Simulation summary

We ran DFT-r2SCAN on As as a dilute alloying solute in HfTa2N (P4/nmm) and found that its solution energy of As on the Ta site is -0.33 eV, its solution energy of As on the Ta site at saturation is 1.39 eV and its misfit volume of substitutional arsenic on the tantalum sublattice is -4.3 Å^3.